DFT results

* non-crystalline HfO2 with an areal fluorine density of 6.7 atoms nm⁻², reaction [C4H9S]* + Ru(tmm)(CO)3 → [C4H9S]Ru(tmm)(CO)2* + CO (Ru(tmm)(CO)3 = tricarbonyl(trimethylenemethane)ruthenium) at a full inhibitor layer of butanethiol (bound by BuSH + F* → C4H9S* + HF; 4.2 per nm²), less one molecule per cell,, 1.19 nm² supercell, gas pressure 10 Pa: transition-state theory on HSE06-D3(BJ)//r²SCAN+rVV10 (remark: not checked against measurements; an unconfirmed saddle; one patch of a glass that a learned potential made; the slab has a lower form; with estimated vibrations) common logarithm of the forward reaction rate coefficient (per second, from the adsorbed state) at 250 °C -6.4